With r2SCAN+SOC, we obtain for the (110) surface of Nb4N5 (I4/m) (14.5 Å film) a work function of 3.42 eV.